DFT results

formula	space group	method	average Tl-site bond length (3 nearest neighbors) [Å]
ordered Cs$_{0.5}$K$_{0.5}$TlO	Cm, no. 8	HSE06 hybrid DFT	2.409